{"formula": "tetragonal MgTaPtAu", "sg": "P4mm", "case": "SL with (m, n) = (1, 1)", "xc": "OFR2", "electronic DOS in a window of about ±0.4 eV centered on the Fermi energy [states/eV per atom]": 0.533}
{"formula": "tetragonal Hf4GaSn", "sg": "P4/mcc", "case": "SL with (m, n) = (1, 1)", "xc": "DFT-PBEsol", "electronic DOS in a window of about ±0.4 eV centered on the Fermi energy [states/eV per atom]": 0.823}
{"formula": "L12 TmAl3", "xc": "DFT-r2SCAN", "electronic DOS in a window of about ±0.4 eV centered on the Fermi energy [states/eV per atom]": 1.199, "spin polarization around the Fermi energy [%]": -76.17, "maximum local spin moment [μ_B]": 1.548}
{"formula": "tetragonal NiAu2Zn", "sg": "P4/mmm", "xc": "DFT-r2SCAN", "electronic DOS in a window of about ±0.4 eV centered on the Fermi energy [states/eV per atom]": 0.375}
{"formula": "monoclinic HfZrAl3", "sg": "Cc", "case": "SL with (m, n) = (2, 2)", "xc": "LAK", "electronic DOS in a window of about ±0.4 eV centered on the Fermi energy [states/eV per atom]": 0.476}
{"formula": "orthorhombic HfNbPt2Ge2", "sg": "Pmn21", "xc": "DFT-PBEsol", "electronic DOS in a window of about ±0.4 eV centered on the Fermi energy [states/eV per atom]": 0.473}
{"formula": "tetragonal NiPtAuZn", "sg": "P4/mmm", "case": "SL with (m, n) = (1, 1)", "xc": "DFT-PBEsol", "electronic DOS in a window of about ±0.4 eV centered on the Fermi energy [states/eV per atom]": 0.901, "spin polarization around the Fermi energy [%]": -17.65, "maximum local spin moment [μ_B]": 0.259}
{"formula": "B2 PdAl", "sg": "Pm-3m", "xc": "DFT-PBEsol", "electronic DOS in a window of about ±0.4 eV centered on the Fermi energy [states/eV per atom]": 0.321, "VRH shear modulus G [GPa]": 55.38, "VRH Young's modulus [GPa]": 149.9, "elastic stiffness coefficient c11 [GPa]": 206.8, "elastic stiffness coefficient c12 [GPa]": 152.8, "elastic stiffness coefficient c44 [GPa]": 89.18}
{"formula": "orthorhombic LuIrAl2", "sg": "Cmcm", "xc": "DFT-PBEsol", "electronic DOS in a window of about ±0.4 eV centered on the Fermi energy [states/eV per atom]": 0.529}
{"formula": "orthorhombic VCrW6", "sg": "Pmmm", "case": "SL with (m, n) = (1, 1)", "xc": "DFT-r2SCAN", "electronic DOS in a window of about ±0.4 eV centered on the Fermi energy [states/eV per atom]": 0.440}
{"formula": "tetragonal TaVIr2", "sg": "P4/mmm", "case": "SL with (m, n) = (2, 2)", "xc": "SOGGA", "electronic DOS in a window of about ±0.4 eV centered on the Fermi energy [states/eV per atom]": 0.917}
{"formula": "Al2AsP", "sg": "P-3m1", "case": "2 + 2 superlattice", "xc": "DFT-HSE06", "electronic DOS in a window of about ±0.4 eV centered on the Fermi energy [states/eV per atom]": 0.153}
{"formula": "cubic BaSrFeRuO6", "sg": "F-43m", "case": "SL with (m, n) = (1, 1)", "xc": "OFR2", "remark": "not the ground state", "electronic DOS in a window of about ±0.4 eV centered on the Fermi energy [states/eV per atom]": 0.641, "spin polarization around the Fermi energy [%]": 22.15, "maximum local spin moment [μ_B]": 3.813}
{"formula": "Co3Pt", "sg": "I4/mmm", "xc": "DFT-PBEsol", "electronic DOS in a window of about ±0.4 eV centered on the Fermi energy [states/eV per atom]": 1.160, "spin polarization around the Fermi energy [%]": -54.85, "maximum local spin moment [μ_B]": 1.701, "orbital moment of the most magnetic element [μ_B]": 0.067, "VRH shear modulus G [GPa]": 108.7, "VRH Young's modulus [GPa]": 283.7}
{"formula": "hexagonal MnMoIr6", "sg": "P-6m2", "case": "SL with (m, n) = (1, 1)", "xc": "DFT (LDA)", "electronic DOS in a window of about ±0.4 eV centered on the Fermi energy [states/eV per atom]": 0.828, "spin polarization around the Fermi energy [%]": 35.72, "maximum local spin moment [μ_B]": 2.531}
{"formula": "tetragonal Ti2W4MnCo", "sg": "P-4m2", "case": "SL with (m, n) = (1, 1)", "xc": "vdW-DF2", "electronic DOS in a window of about ±0.4 eV centered on the Fermi energy [states/eV per atom]": 0.801, "spin polarization around the Fermi energy [%]": 6.22, "maximum local spin moment [μ_B]": 0.496}
{"formula": "orthorhombic Co4Pt2Al3Ga3", "sg": "Pmmm", "case": "SL with (m, n) = (2, 2)", "xc": "DFT-PBEsol", "electronic DOS in a window of about ±0.4 eV centered on the Fermi energy [states/eV per atom]": 0.417}
{"formula": "triclinic Zn2Sn2Ge2P2BiAs", "sg": "P1", "case": "SL with (m, n) = (1, 1)", "xc": "BLYP", "electronic DOS in a window of about ±0.4 eV centered on the Fermi energy [states/eV per atom]": 0.166}
{"formula": "MnB", "sg": "I41/amd", "xc": "DFT-HSE06", "electronic DOS in a window of about ±0.4 eV centered on the Fermi energy [states/eV per atom]": 0.201, "spin polarization around the Fermi energy [%]": -29.33, "maximum local spin moment [μ_B]": 2.632}
{"formula": "SnTe2", "sg": "P63mc", "xc": "SOGGA", "electronic DOS in a window of about ±0.4 eV centered on the Fermi energy [states/eV per atom]": 0.554}
{"formula": "ScInTe2", "sg": "P-6m2", "case": "4 + 4 superlattice", "xc": "DFT-PBEsol", "electronic DOS in a window of about ±0.4 eV centered on the Fermi energy [states/eV per atom]": 0.424}
{"formula": "tetragonal Ti2Ni3", "sg": "I4/mmm", "xc": "DFT-HSE06", "electronic DOS in a window of about ±0.4 eV centered on the Fermi energy [states/eV per atom]": 0.454}
{"formula": "SrMgCu2", "sg": "P4/mmm", "xc": "DFT-r2SCAN", "electronic DOS in a window of about ±0.4 eV centered on the Fermi energy [states/eV per atom]": 0.430}
{"formula": "HfRuSi", "sg": "P-6m2", "xc": "r²SCAN+SOC", "electronic DOS in a window of about ±0.4 eV centered on the Fermi energy [states/eV per atom]": 0.615}
{"formula": "orthorhombic ordered Ta0.5Nb0.5N", "sg": "Pmm2", "case": "SL with (m, n) = (1, 1)", "xc": "SCAN+rVV10", "electronic DOS in a window of about ±0.4 eV centered on the Fermi energy [states/eV per atom]": 0.125}
{"formula": "cubic Nb6GeSb", "sg": "Pm-3", "case": "SL with (m, n) = (1, 1)", "xc": "LAK", "electronic DOS in a window of about ±0.4 eV centered on the Fermi energy [states/eV per atom]": 0.922}
{"formula": "orthorhombic Hf2Ti2In", "sg": "Pmmm", "case": "SL with (m, n) = (1, 1)", "xc": "DFT-PBEsol", "electronic DOS in a window of about ±0.4 eV centered on the Fermi energy [states/eV per atom]": 1.246}
{"formula": "Zr2Mn2Co2SnPb", "sg": "P-4m2", "case": "1 + 1 superlattice", "xc": "DFT (LDA)", "remark": "not the ground state", "electronic DOS in a window of about ±0.4 eV centered on the Fermi energy [states/eV per atom]": 1.329, "spin polarization around the Fermi energy [%]": -41.36, "maximum local spin moment [μ_B]": 2.392}
{"formula": "orthorhombic Y2CrFeIn", "sg": "Pmmm", "case": "SL with (m, n) = (1, 1)", "xc": "DFT-r2SCAN", "electronic DOS in a window of about ±0.4 eV centered on the Fermi energy [states/eV per atom]": 0.882}
{"formula": "Mg5Cd5Y2", "sg": "Pmma", "case": "2 + 2 superlattice", "xc": "vdW-DF-cx", "electronic DOS in a window of about ±0.4 eV centered on the Fermi energy [states/eV per atom]": 0.526}
{"formula": "cubic ordered V3Al0.5Ga0.5", "sg": "Pm-3", "case": "SL with (m, n) = (1, 1)", "xc": "DFT-r2SCAN", "electronic DOS in a window of about ±0.4 eV centered on the Fermi energy [states/eV per atom]": 1.173, "spin polarization around the Fermi energy [%]": -18.18, "maximum local spin moment [μ_B]": 0.480}
{"formula": "monoclinic TaTiNbMo3", "sg": "P2/c", "case": "SL with (m, n) = (2, 2)", "xc": "DFT-r2SCAN", "electronic DOS in a window of about ±0.4 eV centered on the Fermi energy [states/eV per atom]": 0.946}